wurtzite AlN in P63mc, Pd on Al's site, charge +1, spin 1, about C3v symmetry, nucleus: N with 4 Al at 1.87 to 1.90 Å, 4.79 Å from the atom with the most spin, mean of 6 alike; hybrid DFT (HSE06); isotropic hyperfine parameter A_iso of ¹⁴N 1.13 MHz; nitrogen-14 anisotropic hyperfine parameter (A∥ − a)/2 0.60 MHz; ¹⁴N quadrupole coupling constant e²qQ/h -0.07 MHz; Voronoi spin population of the atom 0.020 electrons; s-orbital spin population in the atom's PAW sphere 0.001 electrons; PAW-sphere p spin population of the atom 0.015 electrons
BN in F-43m, Mn atom occupying a B lattice site, charge -1, spin 5/2, about Td symmetry, nucleus: N with 4 B at 1.54 to 1.57 Å, 3.99 Å from the atom with the most spin, mean of 12 alike; PBEsol on HSE06 geometries; isotropic hyperfine parameter A_iso of ¹⁴N 1.28 MHz; nitrogen-14 anisotropic hyperfine parameter (A∥ − a)/2 0.18 MHz; ¹⁴N quadrupole coupling constant e²qQ/h -0.49 MHz; Voronoi spin population of the atom 0.010 electrons